Computed values

Ta2Ag9Ni [P4/mmm] by HSE06 (remark: doubtful) => net spin moment 0.4 μ_B/atom
Li2Ti3VO8 [P4332] by PET-OMat-S (machine-learned potential) (remark: not the ground state) => volume 11 Å3/atom
RhCo3 [P-6m2], [0001] axis strained uniaxially by +1% by PBEsol => volume 11 Å3/atom
Ba2BiVN4 [P4mm] by PET-MAD-S 1.6 (machine-learned potential) => formation energy -0.6 eV per atom
PdFe [Pm-3m] by r2SCAN (remark: not the ground state) => DOS within ~0.2 eV of EF 1.054 states/eV per atom, Fermi-surface average of vF 3.336 10⁵ m/s, spin polarization near the Fermi level -76.43 %, largest local spin magnetic moment μ_spin 3.303 Bohr magnetons [experimental value: PdFe (CuAu type, P4/mmm): ordered moment = 2.9 μB (for Fe, ordered state)]
Cu2ZnPbTe4 [Aem2] by PBEsol => DOS within ~0.4 eV of EF 0.438 states/eV per atom
Mn2AgSnTe4 [I-42m] by MACE-MPA-0 (machine-learned potential) => shear modulus (VRH average) 7.06 GPa, E_Hill 19.83 GPa, Poisson's ratio from the Hill-averaged bulk and shear moduli 0.405, longitudinal sound velocity vl (polycrystalline) 2.950 km/s, aggregate shear-wave velocity VS 1.177 km/s, ΘD (elastic) 122.0 K
Ag2InSbSe4 [Ama2] by HSE06 => volume 29 Å3/atom
WSeTe [C2/m], C2/m order with 55% unlike pairs by rev-vdW-DF2 => formation energy -0.3 eV per atom
CaTiO3 [Amm2] by PBEsol => hole eff. mass (directional harmonic avg.) 1.274 m_0
SrNiRuGe2 [I-4m2], -0.8% (100) biaxial strain by r2SCAN => unit cell dimension c 11.09 Å, mass density 7.086 g/cm³, nearest-neighbor distance averaged over all atoms 2.564 Å, min. Sr–1NN distance 3.248 Å, maximum first-shell Sr–neighbour separation r_max 3.456 Å, perpendicular strain ε⊥ along the (100) normal 0.517 %
AgH4C2N3Se2 [P21/c] by SevenNet-0+D3(BJ) (machine-learned potential) => formation energy -0.1 eV per atom